Relaxed structures from a DFT study of interstitial Na at the threading edge (a-type) dislocation in AlN (P63mc)

They can include metastable forms and reference structures, such as a clean host or a free molecule. Learned potentials proposed many of the starting structures, and made any amorphous part.

The defect in the dipole's cell (Al340N340Na, charge -2, net moment 1 μB), relaxed in r2SCAN:
681
Lattice="26.4386 0 -0.0002 1.6211 26.9622 -0.0001 0 0 9.9566" pbc="T T T"
Al 23.593 18.793 0.03
N 8.99 9.048 1.818
N 20.8 19.007 1.808
N 23.599 19.005 1.831
N 19.854 21.937 1.822
N 27.606 22.084 1.849
N 22.184 0.129 1.88
N 18.893 0.173 1.893
N 25.526 0.281 1.888
N 2.403 0.449 1.885
N 15.569 0.369 1.887
N 5.708 0.614 1.889
N 12.257 0.574 1.889
N 8.981 0.677 1.891
N 20.564 2.803 1.886
N 23.804 2.821 1.887
N 0.653 2.949 1.889
N 17.316 2.89 1.89
N 3.968 3.118 1.891
N 14.014 3.074 1.891
N 7.322 3.316 1.895
N 10.664 3.299 1.894
N 19.009 5.505 1.888
N 22.185 5.47 1.886
N 25.374 5.518 1.888
N 15.804 5.624 1.894
N 2.168 5.652 1.894
N 12.521 5.844 1.902
N 5.467 5.867 1.902
N 8.992 6.244 1.93
N 20.662 8.179 1.881
N 23.723 8.179 1.881
N 17.621 8.269 1.882
N 26.777 8.271 1.881
N 14.631 8.446 1.878
N 3.343 8.457 1.877
N 6.217 8.744 1.853
N 11.759 8.73 1.855
N 19.217 10.944 1.875
N 22.196 10.881 1.873
N 25.179 10.936 1.874
N 1.691 11.106 1.874
N 16.274 11.115 1.876
N 4.597 11.354 1.869
N 13.376 11.355 1.871
N 7.493 11.603 1.855
N 10.486 11.602 1.856
N 20.723 13.611 1.866
N 23.673 13.601 1.865
N 17.8 13.782 1.871
N 26.602 13.76 1.868
N 3.072 13.997 1.871
N 14.898 14.017 1.874
N 5.997 14.214 1.867
N 11.977 14.22 1.869
N 8.989 14.289 1.866
N 22.2 16.26 1.851
N 19.297 16.422 1.859
N 25.102 16.395 1.852
N 1.559 16.647 1.869
N 16.409 16.689 1.873
N 4.496 16.855 1.869
N 13.474 16.874 1.873
N 7.484 16.962 1.871
N 10.49 16.968 1.872
N 26.429 19.29 1.866
N 17.974 19.355 1.87
N 2.936 19.496 1.862
N 15.025 19.533 1.871
N 5.945 19.62 1.872
N 12.022 19.638 1.875
N 8.985 19.668 1.875
N 16.771 22.142 1.863
N 4.284 22.229 1.873
N 7.416 22.318 1.878
N 10.545 22.334 1.879
N 13.666 22.272 1.876
N 22.133 24.366 1.897
N 18.715 24.633 1.883
N 25.605 24.573 1.877
N 2.488 24.754 1.876
N 15.419 24.838 1.882
N 5.75 24.903 1.881
N 8.976 24.983 1.884
N 12.187 24.961 1.885
N 24.513 21.88 2.042
Al 26.139 21.1 2.443
Al 20.342 23.673 2.443
Al 27.312 23.84 2.437
Al 25.51 26.341 2.449
Al 22.183 1.931 2.46
Al 18.932 1.975 2.466
Al 25.471 2.059 2.468
Al 2.339 2.228 2.469
Al 15.634 2.159 2.467
Al 5.669 2.408 2.47
Al 12.306 2.372 2.469
Al 8.988 2.484 2.47
Al 20.591 4.596 2.47
Al 23.786 4.613 2.47
Al 0.578 4.73 2.474
Al 17.385 4.683 2.473
Al 3.853 4.896 2.478
Al 14.126 4.859 2.476
Al 7.217 5.1 2.496
Al 10.775 5.083 2.497
Al 19.113 7.298 2.477
Al 22.193 7.262 2.476
Al 25.279 7.31 2.477
Al 1.91 7.436 2.481
Al 16.059 7.415 2.48
Al 4.91 7.625 2.483
Al 13.066 7.606 2.482
Al 7.731 7.926 2.49
Al 10.239 7.913 2.488
Al 20.69 9.97 2.477
Al 23.703 9.97 2.477
Al 17.696 10.064 2.478
Al 26.705 10.065 2.477
Al 14.746 10.244 2.477
Al 3.225 10.251 2.477
Al 6.126 10.514 2.474
Al 11.848 10.505 2.473
Al 8.988 10.744 2.472
Al 19.219 12.731 2.475
Al 22.198 12.664 2.475
Al 25.179 12.723 2.475
Al 1.683 12.902 2.474
Al 16.284 12.911 2.475
Al 4.594 13.141 2.474
Al 13.378 13.144 2.475
Al 7.507 13.353 2.476
Al 10.466 13.352 2.477
Al 20.711 15.385 2.473
Al 23.687 15.374 2.475
Al 26.616 15.55 2.474
Al 17.787 15.572 2.472
Al 3.08 15.793 2.472
Al 14.889 15.813 2.474
Al 6.011 15.99 2.474
Al 11.959 15.995 2.476
Al 8.985 16.059 2.476
Al 22.188 18.008 2.477
Al 19.309 18.199 2.465
Al 25.109 18.166 2.487
Al 1.517 18.453 2.464
Al 16.449 18.49 2.471
Al 4.463 18.645 2.468
Al 7.47 18.745 2.472
Al 10.494 18.75 2.473
Al 13.498 18.661 2.473
Al 20.996 20.701 2.528
Al 18.232 21.147 2.46
Al 2.75 21.283 2.451
Al 15.184 21.32 2.463
Al 5.862 21.406 2.464
Al 12.088 21.424 2.467
Al 8.979 21.454 2.468
Al 24.01 23.585 2.46
Al 17.014 23.917 2.453
Al 4.145 24.007 2.456
Al 7.374 24.104 2.463
Al 10.573 24.123 2.465
Al 13.774 24.059 2.462
Al 22.164 26.204 2.452
Al 18.816 26.416 2.46
Al 2.396 26.525 2.461
Al 15.496 26.626 2.462
Al 5.701 26.688 2.464
Al 8.972 26.777 2.465
Al 12.22 26.757 2.465
Al 23.47 20.645 2.783
N 7.7 7.836 4.341
N 10.272 7.827 4.34
N 8.988 10.714 4.328
N 23.694 15.347 4.349
N 22.227 17.993 4.327
N 25.088 18.143 4.348
N 19.303 18.164 4.342
N 1.533 18.42 4.349
N 21.082 20.68 4.332
N 18.927 2.004 4.378
N 22.186 1.966 4.375
N 25.474 2.095 4.375
N 15.628 2.188 4.379
N 2.345 2.263 4.378
N 5.677 2.439 4.384
N 12.299 2.4 4.384
N 8.988 2.509 4.385
N 20.591 4.615 4.375
N 23.787 4.635 4.375
N 17.387 4.7 4.378
N 0.576 4.753 4.377
N 3.851 4.921 4.382
N 14.128 4.88 4.382
N 7.235 5.134 4.391
N 10.756 5.118 4.39
N 19.117 7.298 4.369
N 22.193 7.265 4.369
N 25.276 7.312 4.369
N 1.897 7.431 4.367
N 16.072 7.406 4.368
N 4.879 7.601 4.361
N 13.097 7.581 4.361
N 17.69 10.049 4.366
N 20.687 9.959 4.365
N 23.705 9.96 4.365
N 26.71 10.051 4.364
N 3.231 10.23 4.363
N 14.739 10.222 4.365
N 6.131 10.485 4.352
N 11.844 10.476 4.354
N 22.196 12.646 4.359
N 19.208 12.712 4.361
N 25.189 12.702 4.359
N 1.699 12.877 4.362
N 16.267 12.886 4.364
N 4.611 13.116 4.359
N 13.362 13.12 4.362
N 7.517 13.33 4.35
N 10.459 13.329 4.351
N 20.708 15.365 4.351
N 17.769 15.543 4.358
N 26.627 15.524 4.357
N 3.099 15.766 4.359
N 14.874 15.788 4.363
N 6.024 15.97 4.358
N 8.987 16.043 4.358
N 11.949 15.976 4.36
N 16.443 18.467 4.36
N 4.476 18.628 4.359
N 13.493 18.646 4.364
N 7.477 18.735 4.363
N 10.494 18.74 4.364
N 18.239 21.14 4.37
N 26.161 21.056 4.367
N 2.766 21.278 4.359
N 15.181 21.316 4.37
N 5.872 21.407 4.367
N 12.089 21.424 4.37
N 8.983 21.456 4.369
N 23.936 23.642 4.394
N 20.327 23.692 4.368
N 17.006 23.934 4.372
N 27.322 23.869 4.359
N 4.156 24.029 4.37
N 7.381 24.121 4.373
N 10.575 24.136 4.374
N 13.772 24.073 4.374
N 22.159 26.248 4.373
N 18.808 26.448 4.375
N 25.509 26.384 4.365
N 2.404 26.565 4.372
N 5.71 26.718 4.376
N 15.489 26.654 4.377
N 8.977 26.8 4.378
N 12.218 26.779 4.378
Al 22.193 0.141 4.948
Al 18.91 0.181 4.946
Al 7.319 3.337 4.949
Al 10.664 3.32 4.949
Al 12.536 5.848 4.937
Al 5.449 5.873 4.937
Al 8.986 6.296 4.857
Al 8.989 8.989 4.941
Al 22.167 24.383 4.937
Al 18.739 24.641 4.944
Al 25.51 0.29 4.951
Al 15.579 0.386 4.952
Al 2.392 0.468 4.955
Al 5.702 0.631 4.955
Al 12.26 0.591 4.954
Al 8.98 0.691 4.954
Al 20.57 2.811 4.953
Al 23.804 2.833 4.953
Al 17.324 2.901 4.953
Al 0.645 2.964 4.955
Al 3.96 3.138 4.955
Al 14.02 3.091 4.953
Al 19.018 5.508 4.957
Al 22.187 5.474 4.957
Al 25.369 5.525 4.956
Al 15.819 5.628 4.953
Al 2.153 5.66 4.954
Al 20.665 8.174 4.962
Al 23.723 8.176 4.962
Al 17.627 8.26 4.963
Al 26.773 8.267 4.963
Al 3.333 8.444 4.963
Al 14.639 8.429 4.964
Al 6.22 8.709 4.955
Al 11.756 8.694 4.955
Al 19.213 10.934 4.965
Al 22.197 10.874 4.965
Al 25.185 10.929 4.965
Al 1.699 11.094 4.964
Al 16.267 11.096 4.965
Al 4.607 11.335 4.962
Al 13.365 11.332 4.963
Al 7.502 11.576 4.96
Al 10.473 11.573 4.961
Al 20.721 13.605 4.964
Al 23.68 13.595 4.965
Al 17.789 13.765 4.964
Al 26.613 13.753 4.963
Al 3.085 13.984 4.962
Al 14.884 13.996 4.963
Al 6.008 14.198 4.962
Al 11.963 14.201 4.964
Al 8.986 14.275 4.962
Al 22.213 16.268 4.96
Al 19.295 16.411 4.962
Al 25.105 16.402 4.971
Al 1.564 16.644 4.959
Al 16.404 16.672 4.96
Al 4.498 16.846 4.961
Al 13.466 16.859 4.964
Al 7.482 16.954 4.963
Al 10.485 16.958 4.964
Al 20.837 19.014 4.958
Al 23.598 19.103 5.006
Al 18.002 19.34 4.95
Al 26.418 19.291 4.953
Al 2.919 19.492 4.961
Al 15.037 19.521 4.962
Al 5.935 19.617 4.962
Al 12.024 19.632 4.964
Al 8.981 19.665 4.963
Al 24.442 21.806 5.007
Al 19.951 21.906 4.965
Al 16.796 22.142 4.962
Al 27.567 22.08 4.972
Al 4.262 22.233 4.959
Al 7.407 22.324 4.96
Al 10.545 22.338 4.961
Al 13.674 22.275 4.961
Al 25.583 24.568 4.956
Al 2.465 24.767 4.952
Al 5.739 24.917 4.955
Al 15.43 24.853 4.953
Al 8.973 24.995 4.957
Al 12.189 24.973 4.956
N 6.217 8.744 6.832
N 11.759 8.729 6.833
N 8.99 9.048 6.797
N 4.598 11.355 6.847
N 13.376 11.355 6.849
N 7.493 11.604 6.834
N 10.486 11.602 6.835
N 20.72 13.605 6.843
N 23.674 13.598 6.843
N 26.601 13.764 6.847
N 3.072 13.999 6.849
N 5.997 14.215 6.845
N 11.977 14.22 6.847
N 8.989 14.289 6.845
N 22.192 16.239 6.825
N 19.297 16.425 6.843
N 25.096 16.405 6.846
N 1.559 16.653 6.844
N 4.495 16.856 6.847
N 7.483 16.963 6.849
N 20.816 19.008 6.822
N 23.541 19.047 6.836
N 17.987 19.348 6.839
N 26.411 19.289 6.817
N 2.924 19.495 6.846
N 15.032 19.532 6.85
N 24.433 21.94 6.842
N 22.11 24.384 6.845
N 25.632 24.602 6.847
N 22.187 0.133 6.867
N 18.895 0.173 6.86
N 25.528 0.288 6.86
N 2.403 0.449 6.864
N 15.573 0.363 6.865
N 5.707 0.613 6.867
N 12.259 0.571 6.868
N 8.982 0.675 6.87
N 20.564 2.804 6.865
N 23.804 2.823 6.866
N 17.316 2.889 6.866
N 0.655 2.951 6.866
N 3.968 3.118 6.869
N 14.015 3.071 6.869
N 7.322 3.316 6.873
N 10.664 3.298 6.873
N 19.009 5.505 6.866
N 22.185 5.47 6.864
N 25.374 5.518 6.867
N 15.804 5.624 6.871
N 2.169 5.652 6.872
N 12.521 5.843 6.88
N 5.467 5.867 6.881
N 8.992 6.244 6.908
N 20.662 8.178 6.859
N 23.723 8.179 6.859
N 17.621 8.268 6.859
N 26.777 8.271 6.859
N 14.631 8.446 6.857
N 3.343 8.457 6.855
N 19.216 10.942 6.852
N 22.195 10.88 6.852
N 25.18 10.936 6.852
N 1.691 11.107 6.852
N 16.274 11.115 6.855
N 17.799 13.782 6.851
N 14.897 14.017 6.852
N 16.409 16.689 6.851
N 13.474 16.875 6.851
N 10.49 16.968 6.85
N 5.94 19.619 6.85
N 12.025 19.637 6.853
N 8.984 19.668 6.853
N 20.014 21.891 6.871
N 16.82 22.128 6.861
N 27.562 22.073 6.853
N 4.268 22.223 6.853
N 7.412 22.316 6.857
N 10.548 22.333 6.859
N 13.68 22.268 6.859
N 18.728 24.614 6.859
N 2.486 24.751 6.857
N 15.426 24.831 6.862
N 5.748 24.9 6.86
N 8.976 24.981 6.863
N 12.189 24.959 6.864
Al 22.183 1.935 7.445
Al 18.93 1.974 7.442
Al 25.474 2.062 7.447
Al 2.339 2.228 7.448
Al 15.635 2.155 7.445
Al 5.669 2.407 7.448
Al 12.307 2.37 7.447
Al 8.988 2.483 7.448
Al 20.59 4.597 7.449
Al 23.786 4.614 7.45
Al 17.385 4.683 7.45
Al 20.708 15.378 7.445
Al 23.686 15.373 7.443
Al 26.612 15.561 7.442
Al 3.077 15.797 7.448
Al 22.228 17.996 7.417
Al 19.322 18.206 7.448
Al 25.033 18.227 7.412
Al 1.487 18.461 7.446
Al 16.46 18.492 7.445
Al 4.454 18.646 7.448
Al 18.322 21.122 7.435
Al 25.994 21.074 7.449
Al 2.716 21.279 7.447
Al 15.209 21.316 7.443
Al 5.853 21.405 7.444
Al 12.095 21.424 7.446
Al 8.979 21.454 7.446
Al 23.986 23.631 7.436
Al 20.373 23.68 7.431
Al 27.3 23.834 7.433
Al 17.027 23.91 7.437
Al 4.141 24.003 7.438
Al 7.373 24.103 7.443
Al 10.574 24.122 7.444
Al 13.779 24.056 7.442
Al 22.161 26.208 7.44
Al 18.823 26.408 7.435
Al 2.393 26.524 7.44
Al 15.499 26.621 7.441
Al 5.7 26.686 7.442
Al 8.972 26.776 7.444
Al 12.221 26.755 7.444
Al 0.579 4.731 7.452
Al 3.853 4.896 7.456
Al 14.126 4.857 7.454
Al 7.217 5.1 7.474
Al 10.775 5.082 7.475
Al 19.113 7.298 7.455
Al 22.192 7.262 7.454
Al 25.279 7.31 7.455
Al 1.911 7.437 7.459
Al 16.059 7.414 7.458
Al 4.91 7.625 7.461
Al 13.066 7.606 7.461
Al 7.731 7.926 7.468
Al 10.239 7.913 7.466
Al 20.689 9.969 7.454
Al 23.704 9.97 7.454
Al 17.695 10.063 7.456
Al 26.705 10.065 7.455
Al 14.746 10.244 7.455
Al 3.225 10.251 7.455
Al 6.126 10.514 7.452
Al 11.848 10.505 7.452
Al 8.988 10.744 7.45
Al 19.218 12.728 7.452
Al 22.197 12.663 7.45
Al 25.18 12.723 7.451
Al 1.682 12.904 7.45
Al 16.284 12.912 7.453
Al 4.594 13.142 7.452
Al 13.378 13.145 7.453
Al 7.507 13.353 7.455
Al 10.466 13.352 7.455
Al 17.788 15.575 7.451
Al 14.89 15.814 7.451
Al 6.01 15.991 7.453
Al 11.959 15.996 7.454
Al 8.985 16.06 7.454
Al 7.468 18.745 7.45
Al 13.503 18.663 7.45
Al 10.495 18.75 7.451
Al 21.313 20.657 7.465
Al 25.517 26.351 7.453
N 19.116 7.298 9.348
N 22.193 7.265 9.348
N 25.276 7.312 9.347
N 1.898 7.431 9.345
N 16.07 7.408 9.346
N 4.88 7.601 9.339
N 13.096 7.582 9.34
N 7.701 7.835 9.319
N 10.272 7.827 9.319
N 17.688 10.047 9.344
N 20.685 9.958 9.343
N 23.705 9.958 9.343
N 26.712 10.048 9.342
N 3.233 10.228 9.341
N 14.739 10.224 9.343
N 6.132 10.484 9.331
N 11.844 10.476 9.332
N 8.989 10.714 9.306
N 22.194 12.641 9.337
N 19.203 12.706 9.339
N 25.192 12.695 9.337
N 1.704 12.871 9.339
N 16.267 12.889 9.342
N 4.615 13.113 9.337
N 13.362 13.12 9.34
N 7.518 13.33 9.328
N 10.459 13.33 9.329
N 20.691 15.346 9.327
N 23.693 15.33 9.327
N 26.643 15.509 9.329
N 17.773 15.553 9.337
N 3.106 15.758 9.337
N 14.876 15.79 9.341
N 6.027 15.97 9.336
N 8.989 16.043 9.336
N 11.95 15.977 9.338
N 22.194 17.922 9.298
N 25.1 18.116 9.308
N 19.332 18.193 9.323
N 1.534 18.394 9.335
N 16.456 18.469 9.338
N 4.476 18.627 9.338
N 13.499 18.647 9.342
N 7.478 18.735 9.341
N 10.497 18.741 9.342
N 21.39 20.726 9.295
N 26.163 20.953 9.289
N 18.324 21.12 9.336
N 2.759 21.278 9.344
N 15.209 21.313 9.346
N 5.87 21.408 9.346
N 12.098 21.423 9.348
N 8.986 21.456 9.347
N 27.298 23.865 9.347
N 4.152 24.028 9.349
N 23.867 23.956 9.275
N 18.913 2.024 9.355
N 22.186 1.975 9.354
N 25.482 2.104 9.355
N 15.625 2.19 9.356
N 2.345 2.263 9.357
N 5.677 2.438 9.362
N 12.299 2.399 9.362
N 8.989 2.508 9.363
N 20.59 4.618 9.354
N 23.788 4.636 9.354
N 17.382 4.707 9.355
N 0.579 4.756 9.355
N 3.852 4.921 9.361
N 14.126 4.881 9.36
N 7.235 5.133 9.369
N 10.756 5.117 9.368
N 20.352 23.713 9.351
N 17.02 23.928 9.351
N 7.38 24.12 9.351
N 10.577 24.135 9.352
N 13.777 24.07 9.352
N 22.112 26.32 9.357
N 25.535 26.421 9.359
N 18.803 26.451 9.351
N 2.405 26.561 9.351
N 5.711 26.717 9.354
N 15.49 26.65 9.354
N 8.977 26.799 9.356
N 12.219 26.777 9.356
Na 23.916 21.719 9.683
Al 8.986 6.295 9.835
Al 22.191 0.137 9.911
Al 18.889 0.208 9.928
Al 25.518 0.299 9.932
Al 15.577 0.386 9.929
Al 2.392 0.465 9.932
Al 5.702 0.63 9.933
Al 12.261 0.59 9.932
Al 8.981 0.69 9.932
Al 20.567 2.812 9.929
Al 23.806 2.832 9.93
Al 17.317 2.91 9.932
Al 0.648 2.967 9.934
Al 3.96 3.137 9.933
Al 14.019 3.092 9.931
Al 7.319 3.336 9.928
Al 10.664 3.32 9.927
Al 19.016 5.509 9.934
Al 22.187 5.473 9.935
Al 25.369 5.524 9.934
Al 15.816 5.631 9.931
Al 2.155 5.66 9.932
Al 12.535 5.848 9.915
Al 5.449 5.872 9.916
Al 20.665 8.173 9.941
Al 23.723 8.175 9.94
Al 17.625 8.26 9.942
Al 26.774 8.265 9.941
Al 3.335 8.443 9.942
Al 14.639 8.431 9.942
Al 6.22 8.708 9.933
Al 11.756 8.695 9.933
Al 8.989 8.989 9.919
Al 19.211 10.93 9.944
Al 22.196 10.87 9.943
Al 25.186 10.924 9.943
Al 1.701 11.09 9.942
Al 16.267 11.098 9.943
Al 4.609 11.334 9.94
Al 13.364 11.333 9.941
Al 7.503 11.576 9.939
Al 10.474 11.574 9.939
Al 20.714 13.591 9.944
Al 23.682 13.58 9.943
Al 26.619 13.741 9.94
Al 17.79 13.77 9.941
Al 3.089 13.979 9.939
Al 14.884 13.997 9.941
Al 6.009 14.198 9.94
Al 11.963 14.201 9.942
Al 8.987 14.275 9.94
Al 22.194 16.208 9.943
Al 19.301 16.425 9.936
Al 25.124 16.356 9.93
Al 1.575 16.63 9.937
Al 16.404 16.673 9.939
Al 4.5 16.845 9.938
Al 13.467 16.859 9.942
Al 7.483 16.955 9.941
Al 10.486 16.958 9.942
Al 20.878 19.054 9.905
Al 18.013 19.337 9.935
Al 26.424 19.285 9.927
Al 2.913 19.491 9.929
Al 15.044 19.52 9.94
Al 5.934 19.618 9.939
Al 12.027 19.631 9.942
Al 8.982 19.665 9.941
Al 20.053 21.898 9.885
Al 27.492 22.044 9.899
Al 16.84 22.13 9.922
Al 4.254 22.231 9.932
Al 7.407 22.323 9.936
Al 10.549 22.337 9.937
Al 13.689 22.272 9.935
Al 22.181 24.463 9.909
Al 18.749 24.64 9.926
Al 25.525 24.566 9.909
Al 2.45 24.755 9.925
Al 15.436 24.847 9.931
Al 5.736 24.916 9.932
Al 8.973 24.994 9.935
Al 12.192 24.971 9.934
